{"formula": "Pca2₁ Hf0.5Zr0.5O2 with 3.12% Ba on cation sites, compensated by vacancies on 1.56% of O sites", "case": "(111)-oriented film, ε = +2% (biaxial), one Zr16Hf15BaO63 special quasirandom structure, monodomain, x1 along the long cell axis, x3 along P referenced to fluorite", "xc": "r2SCAN", "remark": "not checked against measurements", "stiffness tensor element c11 [GPa]": 248, "stiffness tensor element c22 [GPa]": 345, "stiffness tensor element c33 [GPa]": 350, "stiffness tensor element c23 [GPa]": 103, "stiffness tensor element c13 [GPa]": 60, "stiffness tensor element c12 [GPa]": 83}
{"formula": "ZrO2:Ge (Pca2₁, Ge on 6.25% of cation sites)", "case": "(111)-oriented film, ε = 0% (biaxial), one Zr30Ge2O64 special quasirandom structure, monodomain, x1 along the long cell axis, x3 along P referenced to fluorite", "xc": "r2SCAN", "remark": "not checked against measurements", "stiffness tensor element c11 [GPa]": 280, "stiffness tensor element c22 [GPa]": 368, "stiffness tensor element c33 [GPa]": 377, "stiffness tensor element c23 [GPa]": 131, "stiffness tensor element c13 [GPa]": 85, "stiffness tensor element c12 [GPa]": 110}
{"formula": "polar orthorhombic (Pca21) HfO2 with Sn on 6.25% of the cation sites", "case": "(111) film at 0% biaxial strain, one quasi-random Hf30Sn2O64 cell, single domain, axis 1 the long one and 3 along the polarization as counted from fluorite", "xc": "LDA", "remark": "not checked against measurements", "stiffness tensor element c11 [GPa]": 412, "stiffness tensor element c22 [GPa]": 414, "stiffness tensor element c33 [GPa]": 398, "stiffness tensor element c23 [GPa]": 138, "stiffness tensor element c13 [GPa]": 125, "stiffness tensor element c12 [GPa]": 166}
{"formula": "Si/Sn co-substituted Pca2₁ HfO2 (Si on 3.12% of cation sites, Sn on 3.12% of cation sites)", "case": "σ = 0, Hf30SiSnO64 SQS (one configuration), monodomain, direction 1 = longest axis, direction 3 = +P defined from the fluorite structure", "xc": "HSE06", "remark": "not checked against measurements", "stiffness tensor element c11 [GPa]": 277, "stiffness tensor element c22 [GPa]": 389, "stiffness tensor element c33 [GPa]": 389, "stiffness tensor element c23 [GPa]": 124, "stiffness tensor element c13 [GPa]": 65, "stiffness tensor element c12 [GPa]": 104}